Computed values

According to harmonic transition-state theory on r²SCAN+rVV10//rev-vdW-DF2, the reaction Si3H8* → SiH3SiH2* + SiH3* on Ni/Si-terminated NiSi(111) precovered with 1.9 Me-amd per nm² (1.54 nm² cell, Me-amd: N,N'-dimethylacetamidinate) (remark: the same calculation in rev-vdW-DF2 missed its lab check on clean surfaces' barriers; the layer rearranges into a higher form than its reference, and a lower one may exist; an adsorbed state may be short-lived; it may split as it lands; the search may have missed a lower arrangement of the layer; the barrier may be far too high, as the top wasn't joined to the reactant; no saddle, as the path falls straight to the products) has a log10 of the forward rate constant in s⁻¹ (200 °C) of 6.5, a log10 of the forward rate constant in s⁻¹ (300 °C) of 7.4 and a log10 of the forward rate constant in s⁻¹ (400 °C) of 8.0.

According to RPBE//rev-vdW-DF2, SiH2I adsorbed on I-precovered (5.2 nm⁻²) Si-terminated NbSi2(10-12) (surface cell area 1.53 nm²) (remark: the same calculation in rev-vdW-DF2 missed its lab check on clean surfaces; the surface itself rearranges; an adsorbed state may be short-lived) has a formation energy (against SiH4(g), HI(g) and H2(g)) of -0.55 eV.

At the HISS level, near-interface Cu_In in an a-HfO2/a-In3GaZn2O8 stack (at a depth of 0.6 Å in amorphous In3GaZn2O8 from interface 2, 6-fold coordinated by O) (remark: one site in one model; includes a wider rearrangement of the stack; involves a charge at which the stack's own anions bond to each other; not converged with the cell's size; a broken-symmetry spin state) shows an effective correlation energy U (charge +1) of 0.36 eV.

According to rev-vdW-DF2, CH3O adsorbed on the (0001) face of ruthenium after preadsorption of 1.9 C5H4CH3 groups per nm² (surface cell area 1.59 nm²) (remark: this method missed its lab check on clean surfaces; the clean surface's cell may differ in width) has a change in adsorption energy from the clean surface (positive if weaker) of 0.09 eV.

At the B2GP-PLYP-D3(BJ)//ωB97X-D3(BJ) level, the gas-phase dissociative ionization e⁻ + P(NH2)(OtBu)2 → P(NH2)(OtBu)⁺ + OtBu + 2 e⁻ (remark: not checked against measurements) shows a thermochemical threshold energy at 0 K of 9.68 eV.

At the r²SCAN on r²SCAN+rVV10 geometries level, the reaction B-O + HCl → B-Cl + H-O of one molecule with one B-O bond in borosilicate glass with four B to 15 Si (modelled as Si30B8O72) (at one 1.36 Å bond picked as typical, with the attacked B bonded to 3 O, and the leaving O to 1 B and 1 Si at an angle of 143° to the bond) (remark: barely checked against measurements; the glass is a bond-switching model; probably about 0.2 eV too low, to judge by coupled cluster on molecules; the highest of 2 saddles) shows a transition-state energy (relative to the free gas and the empty glass) of 1.23 eV and an activation barrier (from the molecule's lowest state beside the bond) of 1.07 eV.

At the HISS level, a Si₂Ge≡Si• defect at a HfO2/SiO2 dielectric on Si0.75Ge0.25(001) pseudomorphic to Si (0.4 Å into the Si0.75Ge0.25 from interface 1, the upper (001) face of Si0.75Ge0.25 against SiO2, total charge 0, reaction: Si• + HCl → Si-Cl + H) (remark: one path at one site in one model; the released atom ends up bonded, not free; an end point may not be fully relaxed; not checked against measurements) shows a forward barrier of 1.43 eV.

According to HISS, O_i near the a-Al2O3/a-SiO2 interface (in amorphous SiO2, 0.7 Å from interface 2, coordinated by 1 Al and 1 Si in charge state +1 and by 1 Al and 1 Si in charge state -2) (remark: one site in one model; the defect moves or rebonds away from this site; its depth differs with its charge; the same calculation in HSE06 missed its lab check) has a transition level above valence band of amorphous Al2O3 (0/-1) of 2.57 eV and a transition level above valence band of amorphous Al2O3 (-1/-2) of 2.67 eV.

At the HSE06 level, O vacancy with added S near the amorphous HfO2/amorphous SiO2 interface (1.2 Å from interface 1 on the amorphous HfO2 side) (remark: one site in one model; the defect moves or rebonds away from this site; includes a wider rearrangement of the stack; an unsure charge correction; not checked against measurements) shows a binding energy (positive if bound) relative to a free S atom (charge +1 before and after) of 3.73 eV.

According to PBEsol, oxygen-deficient Y-doped rutile TiO2 (2 Ti-site Y and 1 O vacancy in 8 f.u.) ((110) epilayer commensurately strained on MoO2, most stable atomic arrangement identified, sp. gr. C2) (remark: not checked against measurements; the rutile cell is partly reconstructed; functionals give different space groups; for one orientation of the dopants; the film keeps a shear from its dopants' order) has a strain imposed on the film's plane through the basal lattice constant (positive if tensile) of 2.06 % and a strain imposed on the film's plane through lattice constant c (positive if tensile) of -11.12 %.

At the PBEsol level, a perovskite CaTiO3 supercell of 8 formula units with 1 Ca replaced by La and another 1 by Li (lowest in energy of the configurations tested, no applied stress, space group Pm, referred to pseudocubic axes a ≤ b ≤ c) (remark: not checked against measurements; the perovskite cell's tilts and polarity may come from its cation order) shows a mean bond angle at the anions that join octahedra of 153.4 degrees and a largest deviation of a cell angle from 90° of 1.2 degrees.

According to HSE06, the (Va(O) + Ga(Zr)) complex in baddeleyite (ZrO2) (charge +2, spin 1/2, on the O site with 3 Zr at a mean 2.09 Å, about C1 symmetry, nucleus: O with 3 Zr at 2.02 to 2.26 Å, 2.54 Å from the atom with the most spin) has a net p spin on the atom (in its PAW sphere) of 0.068 electrons.